Calculated properties

Measurements on Ni (Fm-3m) at ambient pressure find a density of 8.91 g/cm³ (300 K, bulk). Measurements on Ni (bcc, Im-3m) find a = 2.82 Å (film, for GaAs(001), epitaxial on GaAs(001), grown at 170 K). According to DFT-LDA, Ni (Im-3m) (at 2.5 GPa) has an a of 2.709 Å, a theoretical density of 9.803 g/cm3, an average nearest-neighbor distance ⟨d_NN⟩ of 2.346 Å, a shortest Ni–neighbor distance in the first coordination shell of 2.346 Å, a longest Ni–X distance (X = first-shell neighbor) of 2.346 Å and a relative volume change of -0.949 %.
At the PET-OMat-S (machine-learned potential) level, hexagonal RuWP2I2 (P-6m2) (remark: doubtful: it includes the strain energy of another functional's geometry) shows an E_f of 0.34 eV per atom.